Within DD-RSH-CAM, the point defect Zn_{i} in indium monoantimonide-I is found to have a shortest Zn–Sb bond length, q = +2 of 2.70 Å and a shortest Zn–Sb bond length, q = +1 of 2.80 Å.